Calculated properties

1. FeBiTe (space group P2₁/c, #14): revTPSS (remark: doubtful: it includes the strain energy of another functional's geometry) formation energy -0.02 eV per atom
2. K2AgAuCl5F (space group Fmm2): r²SCAN formation energy -1.35 eV per atom